DFT results

With HSE, we obtain for TlAuMg4 (I422, no. 97) a lowest optical phonon frequency at Γ (imaginary shown as negative) of 50.17 cm^-1.
With HSE, we obtain for Cu2GeS3 (P31m, no. 157) a near-Fermi-level density of states (DOS, window half-width ≈ 0.4 eV) of 0.144 states/eV per atom.
With MACE-MPA-0 (machine-learned potential), we obtain for Sn4Ni (I4/mmm, no. 139) ((001)-plane biaxial strain: -2.4%) a lowest optical phonon frequency at Γ (imaginary shown as negative) of 33.43 cm^-1.
With GGA-PBEsol, we obtain for Co6TiZr2Sc3 (Cmmm, no. 65) a formation energy referenced to the P4/mmm phases of ScTiCo2 and ScZrCo2 of 9.268 meV/atom, a polycrystalline Poisson's ratio ν (Hill average) of 0.310, a longitudinal sound speed in the polycrystalline material of 5.647 km/s, an aggregate shear-wave velocity VS of 2.964 km/s and a θD from the mean sound velocity of 402.8 K.
Calculations on orthorhombic SiS2 with HSE12s yield a calculated Eg (direct) of 4.269 eV.
With r²SCAN, we obtain for Zr4PdAg (P4/mmm) a ρ0 × λ (∥ c) of 29.14 10⁻¹⁶ Ω m².
Calculations on InGaSSe (R3m, no. 160) with GGA-PBEsol yield a V/N of 21.2 Å^3/atom.
Calculations on half-Heusler PbNiHf with PET-OMat-S (machine-learned potential) yield a bulk modulus of 119 GPa.
Calculations on TaP2 (Immm, no. 71) with MS0 yield a calculated E_gap of 0.00 eV.
With HSE, we obtain for WVNb (P-3m1, no. 164) a near-Fermi-level density of states (DOS, window half-width ≈ 0.2 eV) of 0.856 states/eV per atom.
Calculations on Sc2N (I41/amd) with r²SCAN-L yield a near-Fermi-level density of states (DOS, window half-width ≈ 0.2 eV) of 0.978 states/eV per atom.
With vdW-DF3-opt1, we obtain for SeOF2 (P21/m, no. 11) (at a pressure of 4 GPa) a lowest optical phonon frequency at Γ (imaginary shown as negative) of 90.32 cm^-1.